Simulation summary

Formula	Space group	System	Theory	Total spin moment per cell [μB]	Largest single-site spin moment (m$_{max}$) [μB]
LuScTa$_2$O$_8$	P2, monoclinic	neutral missing Ta atom (v$_{\mathrm{Ta}}$) (site 1 of 2), 24-atom cell	r²SCAN	1	0.218